DFT results

Calculations on wurtzite GaN containing 41.7 at.% scandium relative to total cations ((0001) film, equibiaxial strain 0%, one SQS realization, cell contents Ga$_{28}$Sc$_{20}$N$_{48}$) with r2SCAN+rVV10 (remark: not checked against measurements) yield a k$_{t}$^2 of 13.9 %.
With r2SCAN+rVV10, we obtain for wurtzite-type GaN with zinc substituted on 16.7% and niobium on 8.33% of the cation sites (stress-free, Ga$_{36}$Zn$_{8}$Nb$_{4}$N$_{48}$ SQS supercell, one configuration) (remark: not checked against measurements) a k$_{t}$^2 of 2.2 %.
Calculations on wurtzite-type AlN with calcium substituted on 16.7% and silicon on 16.7% of the cation sites ((0001) film, equibiaxial strain 0%, one SQS realization, cell contents Al$_{32}$Ca$_{8}$Si$_{8}$N$_{48}$) with r2SCAN+rVV10 (remark: this method missed its lab check) yield a k$_{t}$^2 of 3.6 %.
Calculations on wurtzite-type AlN with magnesium substituted on 16.7% and tantalum on 8.33% of the cation sites ((0001) film, equibiaxial strain 0%, one SQS realization, cell contents Al$_{36}$Mg$_{8}$Ta$_{4}$N$_{48}$) with r2SCAN+rVV10 (remark: this method missed its lab check) yield a k$_{t}$^2 of 11.2 %.
Calculations on wurtzite-type AlN with magnesium substituted on 12.5% and zirconium on 12.5% of the cation sites (stress-free, Al$_{36}$Mg$_{6}$Zr$_{6}$N$_{48}$ SQS supercell, one configuration) with r2SCAN+rVV10 (remark: this method missed its lab check) yield a k$_{t}$^2 of 17.5 %.
With LDA, we obtain for wurtzite-type GaN with zinc substituted on 16.7% and hafnium on 16.7% of the cation sites ((0001) film, equibiaxial strain -2%, one SQS realization, cell contents Ga$_{32}$Zn$_{8}$Hf$_{8}$N$_{48}$) (remark: not checked against measurements) a k$_{t}$^2 of 2.8 %.
Calculations on wurtzite-type Al$_{0.67}$Sc$_{0.33}$N with calcium substituted on 4.17% and titanium on 4.17% of the cation sites (stress-free, Al$_{28}$Sc$_{16}$Ti$_{2}$Ca$_{2}$N$_{48}$ SQS supercell, one configuration) with r²SCAN (remark: the same calculation in r2SCAN+rVV10 missed its lab check) yield a k$_{t}$^2 of 20.6 %.
With LDA, we obtain for wurtzite GaN containing 16.7 at.% neodymium relative to total cations (stress-free, Ga$_{40}$Nd$_{8}$N$_{48}$ SQS supercell, one configuration) (remark: not checked against measurements) a k$_{t}$^2 of 3.5 %.